compound  method  remark  Cahill-Pohl minimum thermal conductivity at 300 K [W/(m K)]  Cahill-Pohl minimum thermal conductivity at high temperature [W/(m K)]  longitudinal speed of sound [km/s]  transverse speed of sound [km/s]
non-crystalline Ge₀.₁₃Sb₀.₀₇Se₀.₈  r2SCAN+rVV10  a learned potential made the glass; its conductivities tend to be high  0.24  0.25  2.10  1.13
non-crystalline Ga₀.₁₇Sb₀.₂₇Te₀.₅Se₀.₀₆  r2SCAN+rVV10  a learned potential made the glass; its conductivities tend to be high  0.25  0.25  2.31  1.22
non-crystalline Zr₀.₈₁Ta₀.₁₉O₂.₁  r2SCAN+rVV10  a learned potential made the glass  1.0  1.2  5.59  2.80
non-crystalline Ge–As–Se (20 at.% Ge, 30 at.% As and 50 at.% Se)  r2SCAN+rVV10  a learned potential made the glass; its conductivities tend to be high  0.29  0.29  2.35  1.30
non-crystalline Hf₀.₄₈Al₀.₄Zr₀.₁₂O₁.₈  r2SCAN+rVV10  a learned potential made the glass  1.1  1.3  5.66  2.95
non-crystalline Zn₀.₄₂Ga₀.₂₉Ge₀.₂₉O₁.₄₃₅  r2SCAN+rVV10  a learned potential made the glass  0.94  1.0  4.85  2.55
non-crystalline B₀.₆₆C₀.₀₈N₀.₂₆ (3.087 g/cc)  r2SCAN+rVV10  a learned potential made the glass; the glass is under strong stress  1.9  5.3  14.6  8.92
non-crystalline Al₀.₅₉Zr₀.₄₁O₁.₇₀₅  r2SCAN+rVV10  a learned potential made the glass  1.3  1.6  6.96  3.72